Calculated properties

transition-state theory on r2SCAN+rVV10 (no better than guessing on published processes) gives the initial uptake of methoxo(methyl)bis(methylcyclopentadienyl)hafnium after the inhibitor trimethoxy(propyl)silane (100 Pa; a full layer wherever it stays) on bare W(110) against amorphous Si3N4 having 4.3 NH2 and 4.3 NH sites per nm² (precursor at 10 Pa) (remark: this method missed its lab check on sticking probabilities; first steps on ideal surfaces, not a film's selectivity; one patch of a glass that a learned potential made; the slab has a lower form; this approach missed its lab check on selectivity) a log10 of the W(110)/Si3N4 uptake rate ratio at 150 °C of -8.0.